compound; symmetry; system; functional; remark; result
Ga3Mn6MgAs3; P-6m2, No. 187; -; GGA-PBEsol; -; "DOS within ~0.4 eV of EF 0.608 states/eV per atom; spin polarisation in the vicinity of the Fermi level -13.54 %; maximum local spin moment 2.193 μB"
VLi8O6; R-3, No. 148; +2.25% (0001) biaxial strain; GGA-PBE; doubtful: the average over energy may be far from the value at the Fermi level itself, and can even change the other way; DOS within ~0.4 eV of EF 0.225 states/eV per atom
hexagonal copper monoselenide; -; -; GGA-PBE; -; DOS within ~0.4 eV of EF 0.332 states/eV per atom
HfZr4NbN6; Cm; +3% biaxial strain in the (001) plane; r²SCAN; -; "DOS within ~0.4 eV of EF 0.360 states/eV per atom; strain energy per atom 33.73 meV/atom; mean in-plane normal stress in the tension-positive convention 14.86 GPa"
HfTaSi2O8; C2/m; -1.5% biaxial strain in the (100) plane; PBE+D3(BJ); doubtful; DOS within ~0.4 eV of EF 0.082 states/eV per atom
HgLi3B4C4; P2/m, No. 10; -; optB88-vdW; -; DOS within ~0.4 eV of EF 0.186 states/eV per atom
ReMo3S8; Pmm2, No. 25; -1% (010) biaxial strain; PBE+D3(BJ); -; "DOS within ~0.4 eV of EF 0.232 states/eV per atom; strain energy per atom 2.519 meV/atom; mean in-plane normal stress in the tension-positive convention -2.435 GPa"
Ir3La; R-3m, No. 166; 16 GPa; LAK; -; DOS within ~0.4 eV of EF 0.777 states/eV per atom
Ge3Sb2Se3Te3; C2/m, No. 12; +2.4% (001) biaxial strain; DFT-LDA; -; "DOS within ~0.4 eV of EF 0.314 states/eV per atom; strain energy per atom 9.999 meV/atom; mean in-plane normal stress in the tension-positive convention 2.429 GPa"
silicon carbide (SiC); Pmm2, No. 25; +1.5% (100) biaxial strain; DFT-LDA; -; DOS within ~0.4 eV of EF 0.136 states/eV per atom
ordered Nb0.75Ta0.25O2; Cmmm, No. 65; -; r²SCAN; -; DOS within ~0.4 eV of EF 0.341 states/eV per atom
SnTlIn2Ti12; P-6m2, No. 187; uniaxial strain ∥ [0001]: +1.5%; GGA-PBE; -; DOS within ~0.4 eV of EF 1.195 states/eV per atom
Ti2TaBa3O9; P4/mmm, No. 123; -; r²SCAN; -; DOS within ~0.4 eV of EF 0.192 states/eV per atom
ReTa2NbTe8; P3m1, No. 156; -; rev-vdW-DF2; doubtful; DOS within ~0.4 eV of EF 0.728 states/eV per atom
Al6Co2RhRu3; Cmmm, No. 65; -; BLYP; -; DOS within ~0.4 eV of EF 0.563 states/eV per atom
CaHfCo5Ni5; Cmm2; -1.2% uniaxial strain along [010]; DFT-LDA; -; "DOS within ~0.4 eV of EF 1.340 states/eV per atom; spin polarisation in the vicinity of the Fermi level -41.37 %; maximum local spin moment 1.318 μB; strain energy per atom 1.277 meV/atom; uniaxial tensile stress (negative in compression) -2.636 GPa"
Sn8Pd3Au5; P-3m1, No. 164; +0.75% (0001) biaxial strain; GGA-PBEsol; -; "DOS within ~0.4 eV of EF 0.392 states/eV per atom; strain energy per atom 1.054 meV/atom; mean in-plane normal stress in the tension-positive convention 1.022 GPa"
Sn2Si5C2Ge5; R3m; +2% uniaxial strain along [0001], other dimensions held; r²SCAN; -; DOS within ~0.4 eV of EF 0.102 states/eV per atom
GaSb11; Cm, No. 8; -; r²SCAN; doubtful; DOS within ~0.4 eV of EF 0.321 states/eV per atom
SnIn; Imma; -; GGA-PBEsol; doubtful: the k-mesh, or the interpolation on it, may be too coarse; "DOS within ~0.4 eV of EF 0.486 states/eV per atom; ΔE vs. C2/m order 4.098 meV/atom"
Ti4SSe6Te; P3m1, No. 156; -; PBEsol+SOC; -; DOS within ~0.4 eV of EF 0.379 states/eV per atom
Ti2HfC3; C2/m, No. 12; -; GGA-PBEsol; -; DOS within ~0.4 eV of EF 0.165 states/eV per atom
ordered Si0.25Ge1.75Mo; Pm, No. 6; +1% (001) biaxial strain; WC; -; DOS within ~0.4 eV of EF 0.141 states/eV per atom
AlGa2N2P; P3m1, No. 156; -1.5% (0001) biaxial strain; GGA-PBE; -; "DOS within ~0.4 eV of EF 0.079 states/eV per atom; strain energy per atom 5.297 meV/atom; mean in-plane normal stress in the tension-positive convention -4.016 GPa"
Ti3Nb3Al2C4; P3m1; +1.5% biaxial strain in the (0001) plane; GGA-PBEsol; -; "DOS within ~0.4 eV of EF 0.330 states/eV per atom; strain energy per atom 6.347 meV/atom; mean in-plane normal stress in the tension-positive convention 5.388 GPa"
CoNiSi4; R-3m; -2% uniaxial strain along [11-20]; DFT-LDA; -; DOS within ~0.4 eV of EF 0.207 states/eV per atom
W2Ta5C7; R-3m, No. 166; uniaxial strain ∥ [1-100]: +1%; GGA-PBE; -; "DOS within ~0.4 eV of EF 0.368 states/eV per atom; strain energy per atom 1.478 meV/atom; uniaxial tensile stress (negative in compression) 4.264 GPa"
MoW6N7; P-6m2, No. 187; +3% (11-20) biaxial strain; optB86b-vdW; -; DOS within ~0.4 eV of EF 0.552 states/eV per atom
Al6PAs3Sb2; P3m1; -; revPBE; -; DOS within ~0.4 eV of EF 0.329 states/eV per atom
WHfO4; Pc, No. 7; -; r²SCAN; -; DOS within ~0.4 eV of EF 0.320 states/eV per atom
Ti3C2Si; P63/mmc, No. 194; +1.6% (0001) biaxial strain; GGA-PBEsol; -; "DOS within ~0.4 eV of EF 0.305 states/eV per atom; strain energy per atom 7.451 meV/atom; mean in-plane normal stress in the tension-positive convention 6.313 GPa"
RuTiSi; Pnma, No. 62; -; GGA-PBEsol; -; DOS within ~0.4 eV of EF 0.615 states/eV per atom